First-principles data

With DFT (r2SCAN), we obtain for the (001) surface of CsHg [P-1] (ending in Hg over Cs) a work function of 2.11 eV.
Calculations on the (10-10) surface of AgAsSeO6 [P312] (ending in AgO2 over As) with DFT (r2SCAN) yield a work function of 7.54 eV.
Calculations on the PtAuIn2 (10-11) surface [P-3m1] (terminated by In over Au) with DFT (r2SCAN) yield a work function of 4.01 eV.
With DFT (r2SCAN), we obtain for the BiInTaO6 (110) surface [P42nm] (terminated by O over 2 O) a work function of 6.11 eV.
Calculations on the W3B2 (110) surface [P4/mbm] (terminated by W over 2 W) with DFT (r2SCAN) yield a work function of 4.97 eV.
Calculations on the (110) surface of PtAlSi [F-43m] (ending in PtAlSi over PtAlSi) with DFT (r2SCAN) yield a work function of 4.80 eV.
Calculations on the (010) surface of Sc5As4Se [Immm] (ending in Sc5As4Se over Sc5As4Se) with DFT (r2SCAN) yield a work function of 3.74 eV.
With DFT (r2SCAN), we obtain for the (001) surface of Mn2CoSn [Imm2] (ending in MnSn over Co) a work function of 4.34 eV.
Calculations on the (110) face of cobalt distannide (CoSn2) [I4/mcm] (terminated by half a layer of Sn over Sn) with DFT (r2SCAN) yield a work function of 4.62 eV.
With DFT (r2SCAN), we obtain for the NbW4Mo3 (011) surface [Pmmm] (terminated by WMo over WMo and NbW) a work function of 3.90 eV.
Calculations on the Cu2HgSnSe2S2 (110) surface [C2] (terminated by Hg over Se) with DFT (r2SCAN) yield a work function of 5.42 eV.
With DFT (r2SCAN), we obtain for the CaCo2Ge2 (103) surface [I4/mmm] (terminated by Co over Ge) a work function of 3.85 eV.
With DFT (r2SCAN), we obtain for the V2Ru (001) surface [I4/mmm] (terminated by Ru over V) a work function of 4.06 eV.
Calculations on the (100) surface of ScPd5S [P4/mmm] (ending in Pd3S over ScPd2) with DFT (r2SCAN) yield a work function of 4.72 eV.
With DFT (r2SCAN), we obtain for the Li3Ga2 (10-11) surface [R-3m] (terminated by Li over Ga, Li and Ga) a work function of 2.99 eV.
Calculations on the (101) surface of alpha-MgPd3 [I4/mmm] (ending in Mg over Pd and Pd) with DFT (r2SCAN) yield a work function of 4.00 eV.
Calculations on the YScZn2Sn2 (10-14) surface [P63/mmc] (terminated by Zn over Sn) with DFT (r2SCAN) yield a work function of 4.24 eV.
Calculations on the (110) surface of Tb4Bi3 [I-43d] (ending in Bi over Tb) with r2SCAN+rVV10 yield a work function of 3.85 eV.
Calculations on the Y4Ag3Au (001) surface [P4/mmm] (terminated by Y over Ag, Y and Au) with DFT (r2SCAN) yield a work function of 3.28 eV.
Calculations on the (010) surface of ScCoSi2 [Cmcm] (ending in Sc over 2 Si) with DFT (r2SCAN) yield a work function of 3.25 eV.
With DFT (r2SCAN), we obtain for the GeSi64 (100) surface [P-43m] (terminated by Si (out of 8 Si) over 8 Si, 8 Si and 8 Si) a work function of 4.82 eV.
Calculations on the TaW (011) surface [Imma] (terminated by Ta over W) with DFT (r2SCAN) yield a work function of 3.72 eV.
With DFT (r2SCAN), we obtain for the Mn2Fe21B6 (100) surface [Fm-3m] (terminated by B over 4 Fe) a work function of 4.50 eV.
With DFT (r2SCAN), we obtain for the CuAgZn2 (001) surface [P4/mmm] (terminated by Ag over Zn) a work function of 4.26 eV.